DFT results

alpha-Al2O3 (R-3c), Re on Al's site, charge -1, spin 1/2, about C1 symmetry, nucleus: Al with 6 O at 1.81 to 1.99 Å, 3.51 Å from the atom with the most spin by r2SCAN on HSE06 geometries (remark: the isotropic part lacks core polarization) -> ²⁷Al Fermi contact coupling A_iso 9.41 MHz, ²⁷Al anisotropic hyperfine constant b (A∥ = a + 2b) 0.89 MHz
wurtzite AlN (P6₃mc), nearest-neighbor B_{Al}–Nᵢ pair, charge +2, spin 1/2, about Cs symmetry, nucleus: Al with 4 N at 1.85 to 1.90 Å, 2.6 Å from the atom with the most spin by DD-PBE0 on HSE06 geometries (remark: the isotropic part lacks core polarization) -> ²⁷Al Fermi contact coupling A_iso -3.27 MHz, ²⁷Al anisotropic hyperfine constant b (A∥ = a + 2b) 0.61 MHz